First-principles data

crystal  functional  remark  electronic dielectric constant  static dielectric constant
amorphous Si₆₃H₁₉N₁₈ (mass density 2.310 g cm⁻³)  r²SCAN+rVV10  a learned potential made the glass  10.5  12.8
amorphous 77.8Al₂O₃–7.4La₂O₃–14.8SiO₂ (mol%)  r²SCAN+rVV10  a learned potential made the glass  2.89  9.56
amorphous 50.4Ta₂O₅–49.6HfO₂ (mol%)  r²SCAN+rVV10  a learned potential made the glass  4.28  19.2
amorphous Ta75La25 oxide  r²SCAN+rVV10  a learned potential made the glass  4.35  22.7
amorphous Ta68Al16Zr16 oxide  r²SCAN+rVV10  a learned potential made the glass  4.19  17.8
amorphous Hf₀.₅Lu₀.₃₉Si₀.₁₁O₀.₇₇₅N₀.₆₈₇  r²SCAN+rVV10  a learned potential made the glass  5.25  21.4
amorphous Hf₀.₆₇Y₀.₁₉Zr₀.₁₄O₀.₈₁₈N₀.₇₂₅  r²SCAN+rVV10  a learned potential made the glass  5.76  24.7
amorphous Si66B34 oxynitride with 60% N  r²SCAN+rVV10  a learned potential made the glass  3.13  5.73